DFT results

ωB97X-D3(BJ) gives gaseous AgS⁺ (triplet, cation of: silver monosulfide) a Ag-S distance of 2.399 Å.